Simulation summary

r2SCAN+rVV10 predicts that a-Sn0.71Ge0.15Ga0.14O1.93 (remark: a learned potential made the glass; this method failed its lab check; its conductivities tend to be low) has a thermal conductivity at 300 K from Allen-Feldman theory of 0.763 W/m·K and a thermal diffusivity α at 300 K of 0.315 mm²/s.
r2SCAN+rVV10 predicts that amorphous Si50K30P12Na8 oxide (remark: a learned potential made the glass; this method failed its lab check; its conductivities tend to be low) has a thermal conductivity at 300 K from Allen-Feldman theory of 0.540 W/m·K and a thermal diffusivity α at 300 K of 0.311 mm²/s.
r2SCAN+rVV10 gives a-H-Si-N (30 at.% Si and 20 at.% N, balance H, mass density 1.970 g cm⁻³) (remark: a learned potential made the glass; this method failed its lab check; its conductivities tend to be low) a thermal conductivity at 300 K from Allen-Feldman theory of 0.593 W/m·K and a thermal diffusivity α at 300 K of 0.316 mm²/s.
r2SCAN+rVV10 gives amorphous Al51Si49 oxynitride with 22% N (remark: a learned potential made the glass; this method failed its lab check; its conductivities tend to be low) a thermal conductivity at 300 K from Allen-Feldman theory of 1.19 W/m·K and a thermal diffusivity α at 300 K of 0.551 mm²/s.
r2SCAN+rVV10 gives a-Ge43Se24Te33 (remark: a learned potential made the glass; this method failed its lab check; its conductivities tend to be low) a thermal conductivity at 300 K from Allen-Feldman theory of 0.159 W/m·K and a thermal diffusivity α at 300 K of 0.120 mm²/s.
r2SCAN+rVV10 predicts that a-Zn0.56Sn0.24Ga0.2O1.34 (remark: a learned potential made the glass; this method failed its lab check; its conductivities tend to be low) has a thermal conductivity at 300 K from Allen-Feldman theory of 0.799 W/m·K and a thermal diffusivity α at 300 K of 0.305 mm²/s.
r2SCAN+rVV10 predicts that a-Al0.57Mg0.33Si0.1O1.385 (remark: a learned potential made the glass; this method failed its lab check; its conductivities tend to be low) has a thermal conductivity at 300 K from Allen-Feldman theory of 1.39 W/m·K and a thermal diffusivity α at 300 K of 0.572 mm²/s.
r2SCAN+rVV10 gives a-Ta0.67Bi0.21Al0.06W0.06O2.26 (remark: a learned potential made the glass; this method failed its lab check; its conductivities tend to be low) a thermal conductivity at 300 K from Allen-Feldman theory of 0.607 W/m·K and a thermal diffusivity α at 300 K of 0.280 mm²/s.
r2SCAN+rVV10 gives a-Se0.7Sb0.3 (remark: a learned potential made the glass; this method failed its lab check; its conductivities tend to be low) a thermal conductivity at 300 K from Allen-Feldman theory of 0.156 W/m·K and a thermal diffusivity α at 300 K of 0.118 mm²/s.
r2SCAN+rVV10 predicts that a-Al0.51Y0.28Si0.21O1.605 (remark: a learned potential made the glass; this method failed its lab check; its conductivities tend to be low) has a thermal conductivity at 300 K from Allen-Feldman theory of 0.950 W/m·K and a thermal diffusivity α at 300 K of 0.422 mm²/s.
r2SCAN+rVV10 predicts that a-Ta0.58Si0.25Hf0.17O2.29 (remark: a learned potential made the glass; this method failed its lab check; its conductivities tend to be low) has a thermal conductivity at 300 K from Allen-Feldman theory of 0.594 W/m·K and a thermal diffusivity α at 300 K of 0.295 mm²/s.
r2SCAN+rVV10 predicts that a-N0.55Si0.45 (mass density 2.805 g cm⁻³) (remark: a learned potential made the glass; this method failed its lab check; its conductivities tend to be low) has a thermal conductivity at 300 K from Allen-Feldman theory of 1.41 W/m·K and a thermal diffusivity α at 300 K of 0.711 mm²/s.
r2SCAN+rVV10 gives a-Sn0.65Si0.25In0.1O1.95 (remark: a learned potential made the glass; this method failed its lab check; its conductivities tend to be low) a thermal conductivity at 300 K from Allen-Feldman theory of 0.692 W/m·K and a thermal diffusivity α at 300 K of 0.300 mm²/s.
r2SCAN+rVV10 predicts that a-Zr0.48Ti0.21Ga0.16Al0.15O1.845 (remark: a learned potential made the glass; this method failed its lab check; its conductivities tend to be low) has a thermal conductivity at 300 K from Allen-Feldman theory of 1.06 W/m·K and a thermal diffusivity α at 300 K of 0.415 mm²/s.
r2SCAN+rVV10 gives a-Hf0.35Lu0.34Zr0.31O1.83 (remark: a learned potential made the glass; this method failed its lab check; its conductivities tend to be low) a thermal conductivity at 300 K from Allen-Feldman theory of 0.812 W/m·K and a thermal diffusivity α at 300 K of 0.327 mm²/s.
r2SCAN+rVV10 predicts that a-S27Sb16Te57 (remark: a learned potential made the glass; this method failed its lab check; its conductivities tend to be low) has a thermal conductivity at 300 K from Allen-Feldman theory of 0.140 W/m·K and a thermal diffusivity α at 300 K of 0.116 mm²/s.
r2SCAN+rVV10 gives a-Si0.66Y0.23P0.11O1.94 (remark: a learned potential made the glass; this method failed its lab check; its conductivities tend to be low) a thermal conductivity at 300 K from Allen-Feldman theory of 0.720 W/m·K and a thermal diffusivity α at 300 K of 0.393 mm²/s.
r2SCAN+rVV10 predicts that a-Al0.62B0.2Si0.11Ca0.07O1.52 (remark: a learned potential made the glass; this method failed its lab check; its conductivities tend to be low) has a thermal conductivity at 300 K from Allen-Feldman theory of 1.11 W/m·K and a thermal diffusivity α at 300 K of 0.493 mm²/s.
r2SCAN+rVV10 predicts that a-Ge18Sb19Se45Te18 (remark: a learned potential made the glass; this method failed its lab check; its conductivities tend to be low) has a thermal conductivity at 300 K from Allen-Feldman theory of 0.139 W/m·K and a thermal diffusivity α at 300 K of 0.110 mm²/s.
r2SCAN+rVV10 predicts that amorphous Sb58Se42 (remark: a learned potential made the glass; this method failed its lab check; its conductivities tend to be low) has a thermal conductivity at 300 K from Allen-Feldman theory of 0.174 W/m·K and a thermal diffusivity α at 300 K of 0.132 mm²/s.
r2SCAN+rVV10 gives a-Si0.51Ca0.31P0.18O1.78 (remark: a learned potential made the glass; this method failed its lab check; its conductivities tend to be low) a thermal conductivity at 300 K from Allen-Feldman theory of 0.731 W/m·K and a thermal diffusivity α at 300 K of 0.388 mm²/s.
r2SCAN+rVV10 predicts that a-Ge40Sb29Se31 (remark: a learned potential made the glass; this method failed its lab check; its conductivities tend to be low) has a thermal conductivity at 300 K from Allen-Feldman theory of 0.184 W/m·K and a thermal diffusivity α at 300 K of 0.129 mm²/s.
r2SCAN+rVV10 predicts that a-Sn0.47Ga0.22In0.22W0.09O1.87 (remark: a learned potential made the glass; this method failed its lab check; its conductivities tend to be low) has a thermal conductivity at 300 K from Allen-Feldman theory of 0.786 W/m·K and a thermal diffusivity α at 300 K of 0.321 mm²/s.
r2SCAN+rVV10 predicts that a-In0.88Zn0.12O1.44 (remark: a learned potential made the glass; this method failed its lab check; its conductivities tend to be low) has a thermal conductivity at 300 K from Allen-Feldman theory of 0.810 W/m·K and a thermal diffusivity α at 300 K of 0.321 mm²/s.